Compound & Symmetry & Method & L* (CIELAB colour) & a* & b* (CIELAB color) & Metric chroma C*ab \\
\hline
trigonal La₃ZnGa₂ & P3̄m1 & r2SCAN & 83 & -5 & 2 & 5 \\
orthorhombic MoAl₃ & Immm & r2SCAN & 77 & -1 & -1 & 1 \\
Nb2Fe3Cu & P63/mmc & r2SCAN & 83 & 1 & 1 & 1 \\
orthorhombic Hg₂InBr & Cmcm & r²SCAN+rVV10 & 79 & -3 & -2 & 3 \\
tetragonal ordered SrMg₀.₅Zn₁.₅Cu₂ & P4̄m2 & r2SCAN & 91 & -2 & 7 & 7 \\
tetragonal Pd₅ZnAl₄ & P4/mmm & r2SCAN & 83 & 7 & 47 & 48 \\
Y2IrAl8 & P4/mmm & r2SCAN & 79 & 1 & -3 & 3 \\
rhombohedral Ta₂RhC & R3̄m & r2SCAN & 79 & -3 & 8 & 9 \\